Computed values

According to DFT-PBEsol, diffusive transport of argon in the bulk of rhodium (remark: the same calculation in r2SCAN missed its lab check) has a relative energy of substitutional Ar, referenced to the most stable Ar state there of 0.00 eV and an energy of the Ar_Rh–v_Rh pair above the most favourable Ar configuration there of 0.62 eV.